Compound & Case & Theory & Remark & Result \\
\hline
a-SiO2-coated MoS2 monolayer & Si atom (bonded to 3 O at 1.61 to 1.65 Å and 1 Si at 2.43 Å; 1.4 Å from the defect's centre; 7.1 Å into the amorphous SiO2 from the other interface) at an O vacancy (charge 0; 7.6 Å into the amorphous SiO2 from the interface) in a stack & PBEsol ΔSCF on HSE06+D3(BJ) geometries & atoms' shifts narrowly missed their lab check; one small model of the interface; the frozen core made Si's shifts 12% too large in test molecules & Si 2p core-level shift relative to the same atom in the defect-free structure -0.65 eV; ΔE_B^initial(Si 2p) vs. the same atom without the defect -0.15 eV; core-hole screening contribution to the Si 2p shift with respect to the same atom in the absence of the defect -0.50 eV \\
short-circuited Pt/BaTiO3/Pt heterostructure (tetragonal P4mm film, all layers (001)-oriented) & 17 cation planes, terminated by TiO2, fcc Pt lattice-matched to the film, abrupt interfaces, single-domain polarization, all outermost cations at the top interface substituted by Nb, upward polarization (toward the top) & r2SCAN+rVV10 & not checked against measurements & ratio of the out-of-plane polarization in the middle of the film to that of the bulk 106 % \\